Computed values

Q: What does TASK give for a near-interface Ga vacancy, SiO2 on the polar faces of Al0.25Ga0.75N (3.2 Å into the Al0.25Ga0.75N from interface 1, the metal face, (0001), of Al0.25Ga0.75N against SiO2, site bonded to 4 N) (remark: one site in one model; a broken-symmetry spin state; the same calculation in HSE06 missed its lab check)?
A: The U_eff = E(q+1) + E(q−1) − 2E(q) at q = 0 is 0.71 eV.

Task: estimate the HSE06 hybrid DFT result for aluminum substituting for hafnium near the interface of amorphous HfO2 on amorphous InGaZn4O7 (1.0 Å deep in the a-HfO2 layer measured from interface 1, bonded to 5 O) (remark: one site in one model; involves a charge at which the stack's own anions bond to each other; not converged with the cell's size; this method missed its lab check).
Answer: U_eff = E(q+1) + E(q−1) − 2E(q) at q = 0 -0.74 eV

Q: What does TASK give for Si on C's site near the interface of nitrided SiO2 on the polar faces of 4H-SiC (3.1 Å into the 4H-SiC from interface 2, the C face, (000-1), of 4H-SiC against nitrided SiO2, at a site bonded to 4 Si) (remark: one site in one model; not converged with the cell's size; a broken-symmetry spin state; the same calculation in HSE06 missed its lab check)?
A: The U_eff = E(q+1) + E(q−1) − 2E(q) at q = +1 is 0.53 eV.